Computed values

r²SCAN predicts that a (11-21)-oriented surface of hexagonal ThB2 in P6/mmm has a surface energy per unit area of 1.9 J/m². r²SCAN gives a (001)-oriented surface of orthorhombic GeV2O5 in Cmcm a surface energy per unit area of 0.7 J/m². r²SCAN predicts that a (001)-oriented surface of tetragonal Sc3Sb2 in P4/nmm has a surface energy per unit area of 0.6 J/m². r2SCAN+rVV10 predicts that a (001)-oriented surface of monoclinic CuThCsPo3 in P2_1/m has a surface energy per unit area of 0.3 J/m².